crystal; symmetry; functional; d(log moment)/d(log volume); incompressibility K [GPa]
BaCa3Ir intermetallic; Pm-3m, #221; r2SCAN meta-GGA; 0.37; 30.5
Y2FeRuSi2; P-4m2; r2SCAN meta-GGA; 0.71; 99.9
Ba4Mg intermetallic; I4/mmm, #139; r2SCAN meta-GGA; -0.07; 10.2
Ti6NbMo2 intermetallic; P-3m1, #164; r2SCAN meta-GGA; 2.70; 138